DFT results

With transition-state theory on PBEsol with r²SCAN+rVV10's prefactor, we obtain for a single Ru atom adsorbed on Cu(100) (remark: the same calculation in r2SCAN+rVV10 missed its lab check on barriers; the prefactor is assumed, and may be tenfold off) a kex per path, adatom ↔ surface atom (T = 25 °C) of 5.0 s⁻¹, a kex per path, adatom ↔ surface atom (T = 100 °C) of 1200 s⁻¹, a kex per path, adatom ↔ surface atom (T = 250 °C) of 640000 s⁻¹ and a kex per path, adatom ↔ surface atom (T = 400 °C) of 2.1e+07 s⁻¹.